With r2SCAN+rVV10, we obtain for TlNaKI3 (P21/m) a mean Bader basin volume (K) of 23.9 Å³, a mean Bader basin volume (Na) of 10.3 Å³, a mean Bader basin volume (Tl) of 33.1 Å³ and a mean Bader basin volume (I) of 55.5 Å³. Calculations on W4Nb3Ta (Pmmm) with r²SCAN yield a mean Bader basin volume (Ta) of 14.9 Å³, a mean Bader basin volume (Nb) of 14.3 Å³ and a mean Bader basin volume (W) of 19.2 Å³. With r2SCAN+rVV10, we obtain for Cs2La6N2Te7 (C2/m) a mean Bader basin volume (Cs) of 43.2 Å³, a mean Bader basin volume (La) of 23.3 Å³, a mean Bader basin volume (N) of 17.1 Å³ and a mean Bader basin volume (Te) of 53.3 Å³. With r²SCAN, we obtain for Ga2La3Ge3 (Cmcm) a mean Bader basin volume (La) of 23.6 Å³, a mean Bader basin volume (Ga) of 22.7 Å³ and a mean Bader basin volume (Ge) of 25.6 Å³.